Q: What does r²SCAN give for CuZn2MnSe4 (space group I-42m)?
A: The partial DOS of Cu 3d states at EF per eV and Cu atom is 0.68, the partial DOS of Zn 3d states at EF per eV and Zn atom is 0.013, the partial DOS of Mn 3d states at EF per eV and Mn atom is 0.27 and the partial DOS of Se 4p states at EF per eV and Se atom is 0.42.

Q: What does r2SCAN+rVV10 give for Ba2CoIr (space group R3m) (remark: elastically unstable)?
A: The ρ_calc is 6.63 g cm⁻³.

Q: What does r2SCAN+rVV10 give for Ca3PuTe4 (space group P4/mmm)?
A: The occupied Te 5p band centre relative to EF is -3.57 eV.

Q: What does r2SCAN+rVV10 give for La4YTe5 (space group I4/m)?
A: The CIE 1976 lightness is 52, the CIELAB a* is 13, the CIELAB yellow-blue coordinate b* is 16 and the CIELAB chroma C* is 21.

Q: What does r²SCAN give for ordered ScZr0.5Ti0.5N2 (space group P2/m)?
A: The second-order elastic constant C44 is 181 GPa, the second-order elastic constant C55 is 183 GPa, the second-order elastic constant C66 is 183 GPa, the second-order elastic constant C15 is -7.6 GPa, the second-order elastic constant C25 is 6.8 GPa and the second-order elastic constant C35 is 1.2 GPa.

Task: estimate the r2SCAN+rVV10 result for Rb2AgSrI5 (space group Cmc21).
Answer: electron occupation of the 4p subshell per rubidium atom 6.0, barycentre of the filled part of the Rb 4p band referenced to the valence band edge Ev -10.27 eV, electron occupation of the 4d subshell per silver atom 9.9, barycentre of the filled part of the Ag 4d band referenced to the valence band edge Ev -2.78 eV, electron occupation of the 5p subshell per iodine atom 5.7 and barycentre of the filled part of the I 5p band referenced to the valence band edge Ev -1.71 eV

Task: estimate the r²SCAN result for Hf4NbC5 (space group R-3m).
Answer: reflectivity at 450 nm 38 %, reflectivity at 550 nm 41 %, reflectivity at 633 nm 43 % and reflectivity at 650 nm 43 %

Task: estimate the r²SCAN result for ZrTiRh2Bi2 (space group Pm).
Answer: energy above the convex hull 10 meV/atom, cohesive energy (E_coh) 5.01 eV per atom, ρ_calc 10.03 g cm⁻³ and SOC-corrected formation energy -0.662 eV per atom

Q: What does r2SCAN+rVV10 give for KCrP2Se2S5 (space group C2)?
A: The barycentre of the filled part of the Se 4p band referenced to the valence band edge Ev is -2.05 eV, the electron occupation of the 3p subshell per sulfur atom is 4.6 and the barycentre of the filled part of the S 3p band referenced to the valence band edge Ev is -2.83 eV.

Task: estimate the r²SCAN result for La2Zn12Al5 (space group R-3m).
Answer: dNN(Zn–Zn) 2.58 Å, minimum zinc–aluminum bond distance d_min 2.62 Å, dNN(Al–Al) 2.65 Å and minimum lanthanum–aluminum bond distance d_min 3.17 Å

Task: estimate the r²SCAN result for TlPbGaF6 (space group P312).
Answer: electron effective mass in the ab plane 6.0 m_e and effective electron mass in the c direction 0.88 m_e

Task: estimate the r²SCAN result for La4YAg5 (space group P4/mmm).
Answer: volume per atom 27 A^3/atom

Q: What does r²SCAN give for ZnP2N4 (space group R-3)?
A: The K/μ is 2.09, the vl is 9.48 km s⁻¹, the transverse sound velocity is 5.12 km s⁻¹, the mean acoustic wave velocity is 5.72 km s⁻¹, the Debye temperature θD is 776 K and the lower limit of lattice thermal conductivity is 2.3 W/m·K.

Q: What does r²SCAN give for TaPd2Pt5 (space group I4/mmm)?
A: The density of states at the Fermi energy including spin-orbit interaction is 0.89 per eV per atom.

Q: What does r²SCAN give for Pt6AgIn8 (space group R-3)?
A: The density of states at the Fermi energy including spin-orbit interaction is 0.30 per eV per atom.

Task: estimate the r²SCAN result for HfRhPtAu (space group I-4m2).
Answer: computed band gap with SOC 0.00 eV

Q: What does r²SCAN give for AcIrSbO (space group P4/nmm)?
A: The ρ × λ (worst axis) is 293 ×10⁻¹⁶ Ω m².

Task: estimate the r2SCAN shifted to the HSE06 gap result for Ba2BiVO6 (space group Cmc21).
Answer: photon energy hν at the 1 per micron onset of direct absorption 4.29 eV, computed optical absorption onset relative to Eg 0.26 eV, photon energy hν at the 10 per micron onset of direct absorption 5.07 eV, coefficient of direct absorption for 589 nm light 0.00 per μm and ideal PCE at 0.5 μm absorber thickness (direct transitions only) 0.0 %

Q: What does r²SCAN give for NbVRhPt (space group Pmmm)?
A: The net spin moment is 0.0 μB/atom.

Task: estimate the r²SCAN result for BaRhPdSn2 (space group P4/nmm).
Answer: mean Bader effective charge QB of Ba 1.28 e, mean Bader effective charge QB of Rh -0.73 e, mean Bader effective charge QB of Pd -0.92 e and mean Bader effective charge QB of Sn 0.18 e

Q: What does r²SCAN give for Pd8Se2S (space group C2/m)?
A: The ħω_p (intraband, unscreened) is 3.01 eV, the minimum unscreened ħω_p over polarizations is 2.04 eV, the plasmonic figure of merit −ε′/ε″ at 633 nm is 0.10, the solar absorptance at zero transmittance is 42 %, the T_lum (film thickness 10 nm) is 25 % and the spectral width of the hyperbolic regime is 0.00 eV.

Q: What does HSE give for RbBa2Mg2F9 (space group R3m)?
A: The computed band gap is 9.5 eV.

Task: estimate the r2SCAN+U result for nickel(III) phosphate (space group Pna21).
Answer: net spin moment 0.0 μB/atom

Task: estimate the r²SCAN result for SnP (space group P4/mmm).
Answer: electron occupation of the 5s subshell per tin atom 1.5, occupied Sn 5s band centre relative to EF -6.84 eV, electron occupation of the 5p subshell per tin atom 2.2, occupied Sn 5p band centre relative to EF -3.76 eV, electron occupation of the 3p subshell per phosphorus atom 3.5 and occupied P 3p band centre relative to EF -3.56 eV

Q: What does r²SCAN give for Fe5Ni6Ge (space group Immm)?
A: The computed band gap is 0.0 eV.

Task: estimate the r2SCAN+U+rVV10 shifted to the HSE06 gap result for LiMnInCl4 (space group P21/m).
Answer: refractive index in the long-wavelength limit 1.92, high-frequency dielectric constant 3.70, refractive index n (λ = 589 nm) 1.98, zero-frequency electronic birefringence Δn(0) 0.062, birefringence (λ = 589 nm) 0.071 and reciprocal dispersive power 22

Q: What does r²SCAN give for AgZnPdF6 (space group C2/c)?
A: The hydrostatic pressure coefficient of the energy gap is -72.9 meV/GPa, the computed band gap volume deformation potential is 3.26 eV, the computed aV (lowest direct gap) is 3.18 eV, the d ln μ/d ln V of the magnetic moment μ is -0.61 and the bulk modulus is 44.7 GPa.

Task: estimate the r2SCAN+rVV10 result for K2CoS2 (space group Ibam).
Answer: K/μ 2.47, vl 4.27 km s⁻¹, transverse sound velocity 2.19 km s⁻¹, mean acoustic wave velocity 2.45 km s⁻¹, Debye temperature θD 250 K and lower limit of lattice thermal conductivity 0.56 W/m·K

Task: estimate the r2SCAN+rVV10 result for RbGaZrBr6 (space group P-31c).
Answer: electron occupation of the 4p subshell per rubidium atom 6.0, barycentre of the filled part of the Rb 4p band referenced to the valence band edge Ev -10.02 eV, electron occupation of the 4s subshell per gallium atom 1.9, barycentre of the filled part of the Ga 4s band referenced to the valence band edge Ev -2.72 eV, electron occupation of the 4p subshell per gallium atom 0.9 and electron occupation of the 4d subshell per zirconium atom 2.5

Q: What does r²SCAN give for Rh3PdSi2 (space group Pmc21)?
A: The imaginary part of the interband dielectric function at 0.5 eV is 68, the imaginary part of the interband dielectric function at 0.75 eV is 59, the imaginary part of the interband dielectric function at 1 eV is 51, the imaginary part of the interband dielectric function at 1.25 eV is 32, the imaginary part of the interband dielectric function at 1.5 eV is 24 and the imaginary part of the interband dielectric function at 2 eV is 19.

Task: estimate the r2SCAN + SOC result for C16H9NO2S (space group P-1).
Answer: VB spin splitting 0.00 meV, valence-band spin-splitting coefficient α 0.00 eV Å, conduction-band spin splitting Δc 0.00 meV and coefficient α of the linear-in-k spin splitting in the conduction band 0.00 eV Å

Q: What does r2SCAN + SOC give for Sr2Mn2Ni15 (space group R-3m)?
A: The anisotropy constant K is 1.40 MJ/m³, the MAE is 0.13 meV per magnetic atom, the magnetocrystalline anisotropy field μ₀H_A is 4.6 T, the dimensionless magnetic hardness (κ) is 1.75, the theoretical maximum energy product is 114 kJ/m³ and the spin magnetization μ₀M is 0.76 T.